r²SCAN with semicore states run on low-density amorphous InGaZnO4 (4.75 g/cm³), O atom (bonded to 2 In and 2 Zn at 1.96 to 2.32 Å), undefected host, quenched structure no. 4 (remark: such values missed their lab check; a learned potential made the glass) finished: ¹⁷O quadrupole coupling constant (C_Q) = -2.90 MHz
LAK on r²SCAN geometries run on amorphous In-Ga oxide (In:Ga = 3:1), O atom (bonded to 1 In and 2 Ga; 3.34 Å from the defect) at interstitial H (charge -1; as H on metal; nearest metals In at 1.7 Å, Ga at 2.3 Å, In at 3.0 Å, Ga at 3.2 Å and Ga at 3.2 Å) (remark: such values missed their lab check; a learned potential made the glass; the structure isn't a minimum in HSE06; usually not the lowest form at this charge; includes a lasting rearrangement of the glass) finished: ¹⁷O quadrupole coupling constant (C_Q) = 4.50 MHz
DFT (r2SCAN) run on amorphous ternary oxide containing indium and gallium in a mole ratio of 1 to 2, O atom (bonded to 3 Ga at 1.91 to 1.93 Å), undefected host, quenched structure no. 2 (remark: such values missed their lab check; a learned potential made the glass) finished: ¹⁷O quadrupole coupling constant (C_Q) = 5.68 MHz, η (EFG) = 0.61
LAK on r²SCAN geometries run on amorphous mixed oxide of indium, gallium and zinc in the atomic proportions 3:1:2, O atom (bonded to 3 In and 1 Zn; 3.07 Å from the defect) (the highest in coupling of 3 such) at interstitial H (charge -1; as a hydroxyl; nearest metals Zn at 2.3 Å, Zn at 2.5 Å, In at 2.6 Å, In at 2.6 Å and In at 2.9 Å) (remark: such values missed their lab check; a learned potential made the glass; it may ionize in a larger cell; metals trap two of the electrons, and in HSE06 such forms are almost never as stable as charge +1) finished: ¹⁷O quadrupole coupling constant (C_Q) = 4.10 MHz
DFT (r2SCAN) run on amorphous mixed oxide of indium, gallium and zinc in the atomic proportions 1:2:1, O atom (bonded to 1 Ga and 2 Zn; 3.52 Å from the defect) at an O vacancy (charge +2; the missing O was bonded to 1 Ga and 3 Zn; nearest metals Zn at 2.2 Å, Zn at 2.4 Å, Ga at 2.7 Å, Zn at 2.9 Å and In at 3.5 Å) (remark: such values missed their lab check; a learned potential made the glass) finished: ¹⁷O quadrupole coupling constant (C_Q) = 4.63 MHz, η (EFG) = 0.16
LAK on r²SCAN geometries run on amorphous In-Zn oxide (In:Zn = 1:1), O atom (of a hydroxyl; neighbours Zn at 2.04 Å (which has 4 O), In at 2.21 Å (6 O), In at 2.25 Å (6 O); H at 1.008 Å; 1.01 Å from the defect) at interstitial H (charge +1; as a hydroxyl; nearest metals In at 2.3 Å, Zn at 2.5 Å, In at 2.6 Å, In at 2.6 Å and In at 2.9 Å) (remark: such values missed their lab check; a learned potential made the glass; the sign means little, as η is near 1) finished: ¹⁷O quadrupole coupling constant (C_Q) = 3.80 MHz, η (EFG) = 0.90
DFT (r2SCAN) run on amorphous In-Ga-Zn oxide (In:Ga:Zn = 4:2:3), O atom (bonded to 2 In and 2 Ga at 1.98 to 2.40 Å), defect-free, quenched sample 3 (remark: such values missed their lab check; a learned potential made the glass) finished: ¹⁷O quadrupole coupling constant (C_Q) = -2.53 MHz, η (EFG) = 0.47
LAK on r²SCAN geometries run on amorphous mixed oxide of indium, gallium and zinc in the atomic proportions 2:2:1, O atom (bonded to 2 In, 1 Ga and 1 Zn at 1.83 to 2.39 Å), undefected host, quenched structure no. 4 (remark: such values missed their lab check; a learned potential made the glass) finished: ¹⁷O quadrupole coupling constant (C_Q) = 4.19 MHz
LAK on r²SCAN geometries run on amorphous In-Ga-Zn oxide (In:Ga:Zn = 2:1:2), O atom (bonded to 2 In and 2 Zn at 1.95 to 2.23 Å), defect-free, quenched sample 3 (remark: such values missed their lab check; a learned potential made the glass) finished: ¹⁷O quadrupole coupling constant (C_Q) = 1.88 MHz
LAK on r²SCAN geometries run on amorphous In-Ga-Zn oxide (In:Ga:Zn = 3:1:1), O atom (bonded to 2 In and 2 Ga; 2.35 Å from the defect) at interstitial H (charge -1; as H on metal; nearest metals Ga at 1.7 Å, In at 1.8 Å, Zn at 2.7 Å, In at 3.2 Å and In at 3.3 Å) (remark: such values missed their lab check; a learned potential made the glass; usually not the lowest form at this charge) finished: ¹⁷O quadrupole coupling constant (C_Q) = 2.05 MHz
DFT (r2SCAN) run on amorphous mixed oxide of indium, gallium and zinc in the atomic proportions 2:3:1, O atom (bonded to 2 In, 1 Ga and 1 Zn at 1.85 to 2.20 Å), undefected host, quenched structure no. 1 (remark: such values missed their lab check; a learned potential made the glass) finished: ¹⁷O quadrupole coupling constant (C_Q) = -2.92 MHz, η (EFG) = 0.18
DFT (r2SCAN) run on amorphous In-Ga oxide (In:Ga = 1:1), O atom (bonded to 3 Ga; 2.73 Å from the defect) at an O vacancy holding one H (charge -1; as H on metal; the missing O was bonded to 1 In and 2 Ga; nearest metals Ga at 1.9 Å, Ga at 2.0 Å, In at 2.2 Å, In at 3.1 Å and Ga at 3.2 Å) (remark: such values missed their lab check; a learned potential made the glass; it may ionize in a larger cell; metals trap two of the electrons, and in HSE06 such forms are almost never as stable as charge +1) finished: ¹⁷O quadrupole coupling constant (C_Q) = 4.33 MHz, η (EFG) = 0.43
LAK on r²SCAN geometries run on amorphous mixed oxide of indium, gallium and zinc in the atomic proportions 2:1:1, O atom (bonded to 1 In, 1 Ga and 1 Zn at 1.82 to 2.08 Å) (the higher in coupling of 2 such), undefected host, quenched structure no. 2 (remark: such values missed their lab check; a learned potential made the glass) finished: ¹⁷O quadrupole coupling constant (C_Q) = 4.31 MHz